Calculated properties

* m-HfO₂, Pb_Hf, charge +1, spin 1/2, about C1 symmetry, nucleus: Hf with 7 O at 2.04 to 2.21 Å, 2.14 Å from the atom with the most spin: r²SCAN on HSE06 geometries atomic spin population (Voronoi partitioning) -0.014 electrons
* ordered Hf₀.₅Zr₀.₅O₂ (Pc, No. 7), (N_O + N_O) complex, polar orthorhombic phase, Hf and Zr in alternate (001) planes, charge -1, spin 1/2, on the O site with 2 Hf and 1 Zr at a mean 2.11 Å and the O site with 2 Hf and 2 Zr at a mean 2.19 Å, about C1 symmetry, nucleus: Zr with 5 O at 2.06 to 2.29 Å and 2 N at 2.09 to 2.21 Å, 2.21 Å from the atom with the most spin: r²SCAN on HSE06 geometries (remark: this charge is never the stable one) atomic spin population (Voronoi partitioning) -0.016 electrons
* hexagonal La₂O₃, (F_O + Ge_La) complex, charge +1, spin 1/2, on the O site with 6 La at a mean 2.73 Å, about Cs symmetry, nucleus: La with 7 O at 2.36 to 2.78 Å, 3.92 Å from the atom with the most spin, mean of 2 alike: DD-PBE0 on HSE06 geometries (remark: this charge is never the stable one) atomic spin population (Voronoi partitioning) 0.005 electrons
* zinc-blende GaAs (F-43m), Ga on As's site next to N on As's site, charge +1, spin 1/2, about C1 symmetry, nucleus: As with 4 Ga at 2.44 to 2.46 Å, 4.06 Å from the atom with the most spin: DD-PBE0 on HSE06 geometries atomic spin population (Voronoi partitioning) 0.034 electrons
* Ge, (C_Ge + V_Ge) complex, at the measured lattice, charge -1, spin 1/2, about Cs symmetry, nucleus: Ge with 4 Ge at 2.44 to 2.45 Å, 6.43 Å from the atom with the most spin: HSE06 (remark: sensitive to the k-mesh) atomic spin population (Voronoi partitioning) 0.009 electrons, s-orbital spin population in the atom's PAW sphere 0.001 electrons, PAW-sphere p spin population of the atom 0.006 electrons
* 4H-SiC (P6₃mc, No. 186), (B_Si + Mg_Si) complex, 4H polytype, charge +1, spin 1, on the quasi-cubic site of Si and the quasi-cubic site of Si, about C1 symmetry, nucleus: Si with 4 C at 1.87 to 1.90 Å, 1.87 Å from the atom with the most spin: r²SCAN on HSE06 geometries atomic spin population (Voronoi partitioning) 0.006 electrons
* Si, (Te_Si + Oᵢ) complex, charge +1, spin 1/2, about Cs symmetry, nucleus: Si with 3 Si at 2.33 to 2.34 Å and 1 Te at 2.58 Å, 4.44 Å from the atom with the most spin: HSE06 (remark: probably depends on the cell's size) atomic spin population (Voronoi partitioning) 0.068 electrons, s-orbital spin population in the atom's PAW sphere 0.001 electrons, PAW-sphere p spin population of the atom 0.021 electrons, d-orbital spin population in the atom's PAW sphere 0.001 electrons
* β-Si₃N₄ (P6₃/m, No. 176), Tc_Si, charge 0, spin 1/2, about Cs symmetry, nucleus: Si with 4 N at 1.70 to 1.74 Å, 3.01 Å from the atom with the most spin, mean of 2 alike: HSE06 atomic spin population (Voronoi partitioning) 0.005 electrons, d-orbital spin population in the atom's PAW sphere 0.002 electrons
* baddeleyite (ZrO₂), Cr_Zr, charge -1, spin 3/2, about C1 symmetry, nucleus: Cr with 6 O at 1.93 to 2.23 Å, part of the defect and with the most spin: PBEsol on HSE06 geometries atomic spin population (Voronoi partitioning) 2.805 electrons